[r²SCAN+SOC] In3 Sn1(111) surface (Pm-3m, No. 221), slab thickness = 5.4 Å: calculated band gap Eg = 0.0 eV [observed: bulk In3 Sn1 (I4/mmm): band gap 0 eV (a metal, no gap)]